DFT results

B3LYP predicts that bronze-phase titanium dioxide has a calculated bandgap of 4.52 eV. Experiment gives it a band gap of 3.0 eV (TiO2 (B), n-type).

LAK gives VWSe4 [P-6m2] (uniaxially strained by -2.25% along [1-100], zero transverse strain) a density of states within about 0.2 eV of the Fermi energy of 0.092 states/eV per atom, a spin polarisation of the electronic states near the Fermi level of -40.42 % and a maximum local spin moment of 1.081 μB.